Simulation summary

Within DFT-PBEsol, the Ba-Bi compound Ba2Bi (I4/mmm) is found to have a density of 6.244 g/cm^3, an average distance from each atom to its closest neighbor of 3.575 Å, a lattice parameter a of 5.200 Å, a c of 19.03 Å and a mean distance between the bismuth site and the 9 closest atoms of 3.691 Å.
TiVGe (Pmmn) was studied in DFT-PBEsol, where its lowest zone-centre optic mode frequency (negative when imaginary) equals 123.0 cm-1, its dimensionless electron–phonon coupling λ_el-ph equals 0.228 and its 300 K electron mean free path equals 8.091 nm.